- triclinic C7H10Al3FNO12P3 (P-1), vacant O site, lattice site 2i, frac. coords [0.35, 1.0, 0.81]: r²SCAN+rVV10 with HSE06 band edges (remark: further charges may be stable) emission FWHM at 300 K for hole capture in charge state 0 0.89 eV
- orthorhombic lanthanum scandate, antisite La on the Sc sublattice: r²SCAN with HSE06 band edges emission FWHM at 300 K for electron capture in charge state +1 0.66 eV
- zinc-blende MgSe (F-43m), N on Se's site: r²SCAN+rVV10 with HSE06 band edges (remark: further charges may be stable) emission FWHM at 300 K for electron capture in charge state 0 0.47 eV
- anti-bixbyite magnesium phosphide, substitutional Ni impurity at the Mg site: r²SCAN with HSE06 band edges (remark: further charges may be stable) emission FWHM at 300 K for electron capture in charge state +1 0.31 eV